Computed values

| compound | symmetry | theory | average volume per atom [Å^3/atom] |
|---|---|---|---|
| ullmannite-type IrBiS | - | DFT-r2SCAN | 19.7 |
| MgLa3O | Pm-3m | HSE12s | 27.0 |